Task: estimate the r2SCAN+rVV10 result for Fm-3m TiN(100) on I-42m Cu2CdSnTe4(001) (remark: this method failed a lab check: work of separation).
Answer: work of separation 0.927 J/m²

Q: What does r2SCAN+rVV10 give for CuZn(110) on NaTaO3(001) (orthorhombic perovskite structure) (remark: this method failed a lab check: a work of adhesion's change between two substrates)?
A: The work of separation is 0.790 J/m², the work of adhesion (at most twice the metal's surface energy) is 0.793 J/m² and the contact angle is 121 degrees.

Task: estimate the r2SCAN+rVV10 result for R-3m RbLaSe2(10-14) on Pm-3m BaSnO3(100).
Answer: work of separation 0.990 J/m², shortest distance across 2.40 Å and interface dipole -0.161 eV

Task: estimate the r2SCAN+rVV10 result for the body-centered cubic Mo(110)/monoclinic Ga2O3(100) interface (remark: this method failed a lab check: work of separation).
Answer: work of separation 1.26 J/m²

Task: estimate the r2SCAN+rVV10 result for P41212 MgAs4(100) on P-4m2 InGaSb2(100) [zincblende (110)].
Answer: work of separation 0.453 J/m², shortest distance across 2.66 Å and interface dipole -0.182 eV

Q: What does r2SCAN+rVV10 give for the tetragonal Ba3In2O6(001)/cubic SnTe(100) interface?
A: The work of separation is 0.565 J/m², the shortest distance across is 2.19 Å and the interface dipole is -2.05 eV.

Q: What does r2SCAN+rVV10 give for Pnnm NiSb2(110) on P63mc MoN(10-10)?
A: The work of separation is 2.21 J/m², the shortest distance across is 1.94 Å and the contact potential is 0.330 eV.

Q: What does r2SCAN+rVV10 give for the CaFe2O4-type SrY2O4(001)/tetragonal BaTiO3(110) interface?
A: The work of separation is 1.84 J/m², the shortest distance across is 1.95 Å and the interface dipole is -0.526 eV.

Task: estimate the r2SCAN+rVV10 result for the D03 LaMg3(111)/fcc Cu(111) interface.
Answer: work of separation 2.41 J/m², shortest distance across 2.42 Å and contact potential -1.20 eV

Q: What does r2SCAN+rVV10 give for the cubic BaO(100)/tetragonal Sr2ZnN2(110) interface, coincidence cell 3?
A: The work of separation is 0.544 J/m², the shortest distance across is 2.72 Å and the interface dipole is -1.22 eV.

Task: estimate the r2SCAN+rVV10 result for Fm-3m NaBr(100) on F-43m GaSb(110).
Answer: work of separation 0.228 J/m², shortest distance across 2.93 Å and interface dipole -0.897 eV

Task: estimate the r2SCAN+rVV10 result for the tetragonal BaTiO3(110)/cubic InSb(110) interface.
Answer: work of separation 0.598 J/m², shortest distance across 2.14 Å and interface dipole -0.633 eV

Task: estimate the r2SCAN+rVV10 result for the cubic CdSe(110)/hexagonal BeO(11-20) interface.
Answer: work of separation 0.211 J/m², shortest distance across 2.77 Å and interface dipole 0.0382 eV

Task: estimate the r2SCAN+rVV10 result for P63/mmc MoTe2(0001) on Cmm2 V2MoO8(010).
Answer: work of separation 0.396 J/m², shortest distance across 3.16 Å and interface dipole -1.87 eV

Task: estimate the r2SCAN+rVV10 result for the MAX-phase Zr2InN(0001)/cubic BAs(111)B interface (remark: this method failed a lab check: work of separation).
Answer: work of separation 3.18 J/m²

Task: estimate the r2SCAN+rVV10 result for the tetragonal MgSiAs2(101)/cubic BaSnO3(100) interface, coincidence cell 3.
Answer: work of separation 1.53 J/m², shortest distance across 2.08 Å and interface dipole 0.787 eV

Task: estimate the r2SCAN+rVV10 result for the cubic Nb3Pt(100)/hexagonal Ru(10-11) interface, coincidence cell 3.
Answer: work of separation 5.27 J/m², shortest distance across 2.47 Å and contact potential -0.577 eV

Q: What does r2SCAN+rVV10 give for Pnma Ru4Si3(001) on P4/mmm NbIr(110)?
A: The work of separation is 4.86 J/m², the shortest distance across is 2.27 Å and the contact potential is -0.0823 eV.

Q: What does r2SCAN+rVV10 give for the D019 Ti3Al(10-10)/hexagonal TaB2(10-11) interface?
A: The work of separation is 4.07 J/m², the shortest distance across is 2.21 Å and the contact potential is -0.921 eV.

Task: estimate the r2SCAN+rVV10 result for P63/mmc GaS(0001) on P-3m1 SrMg2N2(0001).
Answer: work of separation 0.521 J/m², shortest distance across 2.71 Å and interface dipole 0.575 eV

Q: What does r2SCAN+rVV10 give for the orthorhombic VB(010)/tetragonal NbPd3(001) interface, coincidence cell 2?
A: The work of separation is 4.91 J/m², the shortest distance across is 2.33 Å and the contact potential is -1.10 eV.

Q: What does r2SCAN+rVV10 give for C2/m TaSb2(001) on Fm-3m Au(111)?
A: The work of separation is 2.56 J/m², the shortest distance across is 2.68 Å and the contact potential is -1.44 eV.

Task: estimate the r2SCAN+rVV10 result for the cubic ScPt(111)/hexagonal WS2(0001) interface (remark: this method failed a lab check: work of separation).
Answer: work of separation 0.934 J/m²

Q: What does r2SCAN+rVV10 give for the cubic ErAuSn(100)/orthorhombic Rb2S5(001) interface?
A: The work of separation is 1.95 J/m², the shortest distance across is 2.44 Å and the interface dipole is -0.0730 eV.

Task: estimate the r2SCAN+rVV10 result for Im-3m Li(110) on Fm-3m Co2FeSi(111), fit 3.
Answer: work of separation 2.37 J/m², shortest distance across 2.53 Å and contact potential -1.80 eV

Q: What does r2SCAN+rVV10 give for the D03 LaMg3(110)/orthorhombic Cr3C2(001) interface?
A: The work of separation is 2.81 J/m², the shortest distance across is 2.56 Å and the contact potential is -1.21 eV.

Task: estimate the r2SCAN+rVV10 result for the monoclinic Pt6Si5(001)/hexagonal Ru(0001) interface.
Answer: work of separation 4.58 J/m², shortest distance across 2.32 Å and contact potential 0.333 eV

Q: What does r2SCAN+rVV10 give for the body-centered cubic Nb(110)/rhombohedral GeTe(11-20) interface (remark: this method failed a lab check: work of separation)?
A: The work of separation is 2.62 J/m².

Task: estimate the r2SCAN+rVV10 result for Rh(001)/ZnO(10−10) (remark: this method failed a lab check: a work of adhesion's change between two substrates).
Answer: work of separation 2.24 J/m², work of adhesion (at most twice the metal's surface energy) 2.24 J/m² and contact angle 106 degrees

Task: estimate the r2SCAN+rVV10 result for the orthorhombic CuTe(001)/trigonal Mg3Sb2(0001) interface (remark: this method failed a lab check: work of separation).
Answer: work of separation 0.500 J/m²

Q: What does r2SCAN+rVV10 give for F-43m ZnS(110) on Fm-3m BaS(100)?
A: The work of separation is 0.402 J/m², the shortest distance across is 2.36 Å and the interface dipole is 1.59 eV.

Task: estimate the r2SCAN+rVV10 result for the hexagonal Zr(10-10)/rhombohedral RbLuS2(0001) interface (remark: this method failed a lab check: work of separation).
Answer: work of separation 0.271 J/m²